{"compound": "V4Os", "space_group": "R-3m, rhombohedral", "method": "r²SCAN", "mean atomic volume [Å³/atom]": 13}
{"compound": "LaSc3TaCN4", "space_group": "C2/m, monoclinic", "method": "r²SCAN", "shear modulus G [GPa]": 74, "elastic modulus (E) [GPa]": 192}
{"compound": "Na4P2Se6", "space_group": "P-1, triclinic", "method": "r2SCAN+rVV10", "compression modulus [GPa]": 14}
{"compound": "Lu12BeZr10O38(SO4)", "space_group": "Cm", "method": "r²SCAN", "mean atomic volume [Å³/atom]": 15}
{"compound": "Ca2CuAl2Si3", "space_group": "P3m1, trigonal", "method": "r²SCAN", "net magnetization [Bohr magnetons per atom]": 0.0}
{"compound": "CrMn5RhIr5Pd", "space_group": "I4mm, tetragonal", "method": "r²SCAN", "shear modulus G [GPa]": 129, "elastic modulus (E) [GPa]": 319}
{"compound": "Fe2VAl", "space_group": "Fm-3m", "method": "r²SCAN", "shear modulus G [GPa]": 164, "elastic modulus (E) [GPa]": 400}
{"compound": "Pr3Al3V2O12", "space_group": "Ia-3d, cubic", "method": "r²SCAN", "energy above the convex hull of competing phases [meV per atom]": 39}
{"compound": "Ba4Bi2RhIrO10", "space_group": "C2, monoclinic", "method": "r²SCAN", "formation enthalpy [eV atom⁻¹]": -1.9}
{"compound": "PbTi2O6(001) slab", "space_group": "C2/m, monoclinic", "method": "r²SCAN", "E_surf [J/m2]": 1.0}
{"compound": "GaS", "space_group": "R-3m, rhombohedral", "system": "H_i center", "method": "the study of a defect in DD-RSH-CAM (with r2SCAN+rVV10's lattice and size correction)", "acceptor charge transition level (CTL) of the defect above EV in DD-RSH-CAM [eV]": 1.53, "min(ET − EV, EC − ET) for the deepest defect level in DD-RSH-CAM [eV]": 1.23, "interstitial H donor level below the CBM (DD-RSH-CAM) [eV]": 1.23, "DD-RSH-CAM formation energy of H_i⁺ at the VBM referenced to H2 gas [eV]": 0.44}
{"compound": "Ba2MgTeO6", "space_group": "R-3m, rhombohedral", "method": "r²SCAN", "computed band gap Eg [eV]": 3.8}
{"compound": "TmHfN2", "space_group": "R-3m", "method": "GGA-PBEsol", "formation enthalpy [eV atom⁻¹]": -2.0}
{"compound": "NaCaPt6Au2B2(10-10) slab", "space_group": "P6/mmm, hexagonal", "method": "r²SCAN", "E_surf [J/m2]": 1.4}
{"compound": "Ta2AuB(010) slab", "space_group": "Cmcm, orthorhombic", "method": "r²SCAN", "remark": "on (010), next to Au and Ta", "DFT-r2SCAN energy of side-by-side H2O dissociation products [eV]": -0.38}
{"compound": "Hf3NiPt2", "space_group": "Cmcm", "method": "r²SCAN", "computed band gap Eg [eV]": 0.0}
{"compound": "TiTa2CN2", "space_group": "P63/mmc", "system": "(20-21) surface", "method": "r²SCAN", "E_surf [J/m2]": 2.6}
{"compound": "Bi12MoSb11Te35S", "space_group": "P1, triclinic", "method": "r2SCAN+rVV10", "remark": "the magnetic order is undecided", "largest local moment [μ_B]": 2.22, "spontaneous magnetization [T]": 0.02, "energy change from FM to the most stable non-FM ordering [meV per magnetic atom]": 0.0}
{"compound": "K3CaY3Sc6Ni6Bi8Se3", "space_group": "P3m1, trigonal", "method": "r2SCAN+rVV10", "remark": "the magnetic order is undecided", "largest local moment [μ_B]": 0.06, "spontaneous magnetization [T]": 0.01, "unsigned degree of spin polarisation at EF [%]": 0.00, "energy change from FM to the most stable non-FM ordering [meV per magnetic atom]": 1}
{"compound": "Gd15MgTi15SiO48", "space_group": "P1, triclinic", "method": "r2SCAN+U", "crystal density [g/cm^3]": 6.93, "energy above the convex hull of competing phases [meV per atom]": 26}
{"compound": "MoTc2B(041) slab", "space_group": "Cmcm, orthorhombic", "method": "r²SCAN", "workfunction [eV]": 4.3}
{"compound": "Zn3BeSe4", "space_group": "P-43m, cubic", "method": "r²SCAN", "formation enthalpy [eV atom⁻¹]": -0.9}
{"compound": "Li6Ca2Ir6As7", "space_group": "P-6, hexagonal", "method": "r2SCAN+rVV10", "formation enthalpy [eV atom⁻¹]": -0.6}
{"compound": "Mg2SeF2", "space_group": "I41/amd", "system": "(101) surface", "method": "r²SCAN", "E_surf [J/m2]": 0.6}